Computed values

compound  case  functional  remark  change in the vacuum level from the unmodified surface, with potentials aligned deep in the slab [eV]
Cl-substituted a-HfO₂, 0.8 of the initial 6.7 OH per nm² exchanged for Cl  1.20 nm² cell  rev-vdW-DF2//r²SCAN+rVV10  one patch of a glass that a learned potential made  0.61
mixed Cl/F-terminated Si(100)-(2×1), made from the one-Cl-per-dimer-atom surface by replacing 5.1 Cl per nm² with F  1.18 nm² cell  RPBE//r²SCAN+rVV10  r2SCAN+rVV10 missed its lab check on level shifts  0.36
NH₂/NH₃-terminated AlN(0001) (3:1, one ligand on every top Al) after NH₂-to-Br exchange at 1.0 sites/nm²  1.00 nm² cell  rev-vdW-DF2//r²SCAN+rVV10  the polar slab has an unscreened field  0.57
structurally rearranged NH₂- and NH-functionalized amorphous Si₃N₄ that has adsorbed 1.7 HF molecules per square nanometer  1.16 nm² cell  rev-vdW-DF2//r²SCAN+rVV10  a rebuilt layer, which a real surface needn't reach; one patch of a glass that a learned potential made  -0.08